Task: estimate the r2SCAN ΔSCF on r2SCAN+rVV10 geometries result for an O atom (bonded to O, and to Si of the surface) of intact adsorbed O3 on amorphous SiO2 after drying, with 1.4 free OH/nm² and exposed, strained Si centers (at a coverage of 0.69/nm²) (remark: its lab check passed, but had no case like this; one small patch, and a learned potential made the glass; the surface is metastable, as it has a lower form; less sure, as electrons probably drifted into a level that the hole pulls down).
Answer: core-level O 1s binding energy (from the vacuum level of the adsorbate-free surface, calibrated to one measured line) 538.75 eV, core-level O 1s binding-energy shift (relative to the substrate's own line) 0.58 eV and final-state (screening) part of the O 1s shift (relative to the substrate's own line) -1.50 eV

Task: estimate the PBEsol ΔSCF on r2SCAN+rVV10 geometries result for a surface Ni atom (bonded to 9 Ni, and to O and C of the adsorbate; 0.1 Å above the adsorbate-free surface's top heavy atom) beside the adsorbed product of the step CoCp(CO)2 → Co(C5H5)(CO)* + CO* on adsorbate-free Ni(111) (at a coverage of 1.20/nm²) (remark: its lab check passed, but had no case like this; the product may have lower forms; about the mean of a spin-split line).
Answer: core-level Ni 2p3/2 binding-energy shift (relative to the substrate's own line) -0.12 eV

Task: estimate the HSE06 result for a defect pair of an As monovacancy and Ga-site Be (V_As–Be_Ga) in zincblende GaAs (M_tot = 0 μ_B at q = +2, M_tot = 1 μ_B at q = +1) (remark: one charge is never the lowest (negative U)).
Answer: transition level above valence band (+2/+1) 0.53 eV and transition level below conduction band (+2/+1) 0.82 eV

Task: estimate the r2SCAN result for a defect pair of an In monovacancy and Ga-site Si (V_In–Si_Ga) in CuAu-I ordered In0.5Ga0.5As (ordered alloy with In and Ga on alternating (001) layers, whereas the actual alloy is largely random, charge 0, local symmetry C1).
Answer: mean distance from Si to 4 As neighbours (for the defect's Si, 64-site cell, one k-point) 2.421 Å and net spin moment 2 μB

Task: estimate the LAK on r2SCAN geometries result for a Zn atom (bonded to 4 O at 1.94 to 2.03 Å) in In-Zn-O in the amorphous phase (In:Zn at. ratio 1:5) (undefected host, quenched structure no. 5) (remark: such values missed their lab check; a learned potential made the glass).
Answer: quadrupole coupling C_Q of ⁶⁷Zn 10.6 MHz

Q: What does r2SCAN with semicore states give for an O atom (bonded to 3 Ga at 1.86 to 2.05 Å) in amorphous In-Ga-Zn oxide (In:Ga:Zn = 1:4:1) (defect-free, quenched sample 8) (remark: such values missed their lab check; a learned potential made the glass)?
A: The quadrupole coupling C_Q of ¹⁷O is 5.13 MHz.

Q: What does optB88-vdW//rev-vdW-DF2 give for splitting of Ir(CH2CHCH)* into Ir* and CH2CHCH* on Al/Ir-terminated IrAl(110) precovered by 5.9 Al(CH3) per square nanometre (simulation cell of 1.02 nm² in the surface plane) (remark: the same calculation in rev-vdW-DF2 missed its lab check on clean surfaces' barriers; the layer rearranges into a higher form than its reference, and a lower one may exist; an adsorbed state may be short-lived; the saddle is mainly another motion than the bond's breaking)?
A: The activation barrier from the adsorbed reactant is 1.86 eV.

Q: What does r2SCAN+rVV10 give for a single adsorbed gold atom on (110)-oriented molybdenum strained 1.5% in biaxial tension?
A: The distance to the nearest Mo atom (at the easiest hop's saddle) is 2.63 Å, the height above the clean surface's outermost atom (at the easiest hop's saddle) is 2.17 Å, the Bader charge (at the easiest hop's saddle) is -0.55 e and the magnitude of its Hirshfeld spin moment (at the easiest hop's saddle) is 0.00 μB.

Q: What does harmonic transition-state theory on RPBE//rev-vdW-DF2 give for RuCl4(a) → RuCl3(a) + Cl(a) on the Ru(0001) surface with a preadsorbed zinc density of 15.7 atoms/nm² (simulation cell of 1.02 nm² in the surface plane) (remark: may be too fast, as any rise to the separated fragments isn't counted)?
A: The log10 of the forward rate constant in s⁻¹ (200 °C) is 8.4, the log10 of the forward rate constant in s⁻¹ (300 °C) is 9.3, the log10 of the forward rate constant in s⁻¹ (400 °C) is 10.0 and the log10 of the reaction probability per collision from the gas (300 °C) is 0.0.

Task: estimate the RPBE + harmonic transition-state theory on rescaled r2SCAN geometries and vibrations result for an additional N atom in a-Al60Ti40 (without quantum tunnelling, averaged across cells) (remark: not checked against measurements; for H in metallic glasses such barriers are mostly above the measured ones; a learned potential made the glass; may be off by several orders of magnitude).
Answer: log10 of the diffusivity in m²/s (25 °C) -37.2, log10 of the diffusivity in m²/s (100 °C) -31.1 and log10 of the diffusivity in m²/s (400 °C) -20.2

Task: estimate the DD-PBE0 on HSE06 geometries result for a defect pair of In-site Zn and In-site Ti (Zn_In–Ti_In) in bixbyite In2O3 [Ia-3] (charge +1, spin 1/2, on the In site with 6 O at a mean 2.19 Å and the In site with 6 O at a mean 2.19 Å, about C1 symmetry, nucleus: In with 6 O at 2.12 to 2.29 Å, 4.79 Å from the atom with the most spin) (remark: a lower, rearranged state exists; the isotropic part lacks core polarization).
Answer: isotropic ¹¹⁵In hyperfine coupling a -43.7 MHz and axial ¹¹⁵In hyperfine coupling b (A∥ = a + 2b) 1.62 MHz

Q: What does PBE0-D3(BJ)/SMD//B3LYP-D4 give for Si-O scission of Si(C6H5)(OH)2-OSiH3 by H2O aided by H3PO4 in water, modelling a low-k film or a silane-derived monolayer (microsolvated by 3 extra waters, 1 mol/L etchant, associative route) (remark: this method missed its lab check; in ωB97M-V/SMD it lies below a neighboring minimum, so is no barrier from that side)?
A: The Gibbs energy of the second transition state relative to the separated reactants (2 H transfers, 25 °C) is 75.9 kJ/mol and the Gibbs energy of the third transition state relative to the separated reactants (Si-O breaks and H transfer, 25 °C) is 73.6 kJ/mol.

Task: estimate the r2SCAN-D4/SMD//B3LYP-D4 result for the aqueous cleavage of the Si-Si bond of SiH(OH)2-SiH3 (a cluster model of silicon) by water (helped by NH3) (3 further explicit waters, etchant at 1 mol/L, associative path) (remark: this method missed its lab check; the change with temperature is unreliable).
Answer: log10 of the Eyring rate per bond in s⁻¹ (80 °C, 1 mol/L of etchant) 4.6

Task: estimate the r2SCAN result for polar orthorhombic (Pca21) HfO2 with Mg on 3.12% of the cation sites and W on 3.12% of the cation sites (stress-free, one quasi-random Hf30MgWO64 cell, uniform polarization reversal with oxygen crossing the cation planes, through Pbcm) (remark: not checked against measurements).
Answer: switching barrier 176.7 meV per formula unit, energy of the reversed state relative to the start, with the dopants left in place -1.2 meV per formula unit and spontaneous polarization (half the charge switched along c) 70.7 μC/cm²

Task: estimate the r2SCAN result for NbAl3 [I4/mmm] (D0_22, constant P = −2 GPa, tension ∥ [100], other stress components relaxed, stress and strain relative to the hydrostatic reference) (remark: past the first instability in r2SCAN).
Answer: shortest Nb-Al distance (among the unstrained crystal's neighbours, at the highest stress) 2.79 Å, longest Nb-Al distance (among the unstrained crystal's neighbours, at the highest stress) 3.13 Å, shortest Al-Al distance (among the unstrained crystal's neighbours, at the highest stress) 2.85 Å and longest Al-Al distance (among the unstrained crystal's neighbours, at the highest stress) 3.08 Å

Task: estimate the binary-encounter-Bethe (BEB) theory on Hartree-Fock orbitals with an ωB97M-V threshold result for gaseous InCl2(OEt) (name: dichloro(ethoxo)indium) (remark: not checked against measurements).
Answer: electron-impact ionization rate coefficient (Maxwellian electrons, kT = 2 eV) 2.2e-16 m³/s, electron-impact ionization rate coefficient (Maxwellian electrons, kT = 3 eV) 2.2e-15 m³/s and electron-impact ionization rate coefficient (Maxwellian electrons, kT = 5 eV) 1.7e-14 m³/s

Task: estimate the HSE06 result for W on Si's site in 3C-SiC [F-43m] (3C polytype, charge +1, spin 1/2, about D2d symmetry).
Answer: net spin on all the C atoms 0.13 electrons, net spin on all the Si atoms 0.16 electrons and net spin on all the W atoms 0.71 electrons

Task: estimate the rev-vdW-DF2//r2SCAN+rVV10 result for the etch step *Al + *OH + HCl(g) → *Al-Cl + H2O(g) (HCl turning OH into H2O; once the site has reacted with 1 HCl) on α-Al2O3 (1-102) surface without adsorbates (periodic slab with a lateral area of 1.22 nm²) (remark: not checked against measurements; a higher saddle may lie on the way; includes a rearrangement after desorption; the saddle covers only a later part of the step).
Answer: overall barrier (largest rise from any state to a later one, desorption included) 1.46 eV

Task: estimate the one-shot HSE06 on r2SCAN+rVV10 orbitals and geometries result for a vacuum-separated ZrO2 (-111) slab containing 6 cation layers and constructed from the monoclinic structure (space group P21/c) (bare slab, 2 Ga_Zr + 1 V_O per 44 Å² cell, Ga in the middle layers) (remark: not checked against measurements).
Answer: solution energy (taking up β-Ga2O3 and giving off monoclinic ZrO2) 1.251 eV per Ga

Q: What does rev-vdW-DF2 with HSE06 band edges give for an interstitial W atom (W_i) in ordered In0.25Al0.75As [P-43m] (atomically ordered alloy, each species in equilibrium with its pure elemental phase) (remark: a lower state may be missing; not checked against measurements)?
A: The formation energy with Fermi level in mid gap is 4.65 eV and the most stable charge with Fermi level in mid gap is 0.00 e.

Q: What does r2SCAN give for a defect pair of an interstitial H atom and P-site N (H_i–N_P) in cubic InP [F-43m] (charge 0, C3v symmetry, local vibrational mode: the 4th highest of 4) (remark: may lie within the host's longitudinal optical band)?
A: The harmonic wavenumber is 361 cm-1, the harmonic wavenumber (D in place of the defect's H) is 355 cm-1 and the harmonic wavenumber (¹⁵N in place of ¹⁴N at the defect's N) is 355 cm-1.

Q: What does PBEsol on r2SCAN geometries give for Os_i migration in TaC [Fm-3m] (remark: not checked against measurements)?
A: The migration barrier (in all three dimensions) is 1.25 eV and the solution energy at the highest saddle (against bulk Os) is 11.59 eV.

Task: estimate the HSE06 result for B on Si's site next to interstitial Si in diamond cubic Si [Fd-3m] (net spin 1 μB at charge 0 and 0 μB at charge -1) (remark: one charge is never the lowest (negative U)).
Answer: transition level above valence band (0/-1) 0.79 eV and transition level below conduction band (0/-1) 0.35 eV

Q: What does PW6B95-D3(BJ)//ωB97X-D3(BJ) give for gaseous Ru(SiCl3)Cl3?
A: The energy of the triplet relative to the singlet is 7.1 kJ/mol.